Within r2SCAN+rVV10, Fm-3m SrSe(100) on I4/mmm Ca4As2O(001) is found to have a work of separation W_sep of 1.23 J/m², a minimum interfacial distance of 2.85 Å and a potential step due to the interface dipole of -0.0879 eV.